Computed values

crystal & system & method & remark & result \\
\hline
HF2⁻-mediated Si–N bond scission in the SiCN model cluster Si(CH3)3-NHSiH3 in water & 3 further explicit waters, etchant at 1 mol/L, associative path & PBE0-D3(BJ)/SMD//B3LYP-D4 & this method missed its lab check; the change with temperature is unreliable; ωB97M-V's Si-N barriers are far below those from measured etch rates & log10 of the Eyring rate per bond in s⁻¹ (80 °C, 1 mol/L of etchant) -1.1 \\
the aqueous cleavage of the Si-Si bond of Si(GeH3)(SiH3)(OH)-SiH3 (a cluster model of SiGe) by OH⁻ & 3 further explicit waters, etchant at 1 mol/L, associative path & r2SCAN-D4/SMD//B3LYP-D4 & this method missed its lab check; the change with temperature is unreliable & log10 of the Eyring rate per bond in s⁻¹ (80 °C, 1 mol/L of etchant) 4.1 \\
the aqueous cleavage of the Si-O bond of Si(OH)3-OB(OH)2 (a cluster model of borosilicate glass) by HF with H3O⁺ & 3 further explicit waters, etchant at 1 mol/L, its parts already together, associative path & r2SCAN-D4/SMD//B3LYP-D4 & this method missed its lab check; the change with temperature is unreliable & log10 of the Eyring rate per bond in s⁻¹ (80 °C, 1 mol/L of preassociated etchant) 3.4 \\
the aqueous cleavage of the Ge-Sn bond of GeH2(OH)-SnH3 (a cluster model of GeSn) by HF & 3 further explicit waters, etchant at 1 mol/L, associative path & r2SCAN-D4/SMD//B3LYP-D4 & this method missed its lab check; the change with temperature is unreliable & log10 of the Eyring rate per bond in s⁻¹ (80 °C, 1 mol/L of etchant) -3.4 \\
the aqueous cleavage of the Si-Br bond of SiH2(SiH3)-Br (a cluster model of silicon after a halogen's etch) by acid hydrolysis with H3O⁺ & 3 further explicit waters, etchant at 1 mol/L, associative path & PBE0-D3(BJ)/SMD//B3LYP-D4 & this method missed its lab check; the change with temperature is unreliable; rough, as its top isn't a saddle; probably too high, as the hydronium must stay beside the bond & log10 of the Eyring rate per bond in s⁻¹ (80 °C, 1 mol/L of etchant) 3.3; log10 of the Eyring rate per bond in s⁻¹ (160 °C, 1 mol/L of etchant) 3.3 \\
the aqueous oxidation of the Si-Si bond of SiH(SiH3)2-SiH3 (a cluster model of silicon) by ClO⁻ & 3 further explicit waters, etchant at 1 mol/L, one-step oxidation & ωB97M-V/C-PCM//B3LYP-D4 & this method missed its lab check; the change with temperature is unreliable & log10 of the Eyring rate per bond in s⁻¹ (80 °C, 1 mol/L of etchant) 3.0 \\
H3PO4-promoted hydrolytic cleavage of the Si(OH)2-NH bond (Si–N) in cyclic Si(OH)2NH(SiH2NH)3 (a cluster model for silicon nitride) in water & 3 further explicit waters, etchant at 1 mol/L, associative path & r2SCAN-D4/SMD//B3LYP-D4 & this method missed its lab check; the change with temperature is unreliable; ωB97M-V's Si-N barriers are far below those from measured etch rates & log10 of the Eyring rate per bond in s⁻¹ (80 °C, 1 mol/L of etchant) 4.2; log10 of the Eyring rate per bond in s⁻¹ (160 °C, 1 mol/L of etchant) 3.7 \\
breaking of the silicon-silicon bond in Si(SiH3)(OH)2-SiH3 (a molecular model of silicon) by H3PO4 under aqueous conditions & 3 further explicit waters, etchant at 1 mol/L, direct path with no adduct & PBE0-D3(BJ)/SMD//B3LYP-D4 & this method missed its lab check; the change with temperature is unreliable & log10 of the Eyring rate per bond in s⁻¹ (80 °C, 1 mol/L of etchant) -2.1; log10 of the Eyring rate per bond in s⁻¹ (160 °C, 1 mol/L of etchant) -1.4 \\